{"compound": "AgAlS2", "space_group": "P3m1", "method": "DFT (PBEsol)", "lowest optical phonon at the zone centre (negative if imaginary) [cm⁻¹]": 46.58, "mean electronic relative permittivity": 8.032, "long-wavelength refractive index (mean over directions)": 2.834, "observed": "AgAlS2 (chalcopyrite, I-42d): refractive index 2.3"}
{"compound": "In2PAs", "space_group": "R3m", "method": "MACE-MPA-0 (machine-learned potential)", "volume [Å³/atom]": 28}
{"compound": "K2TaNbO6", "space_group": "Pm", "method": "DFT (PBEsol)", "calculated smallest direct gap [eV]": 2.182}
{"compound": "Cd4SeTe3", "space_group": "P3m1", "method": "HSE06@PBE", "calculated band gap [eV]": 1.0}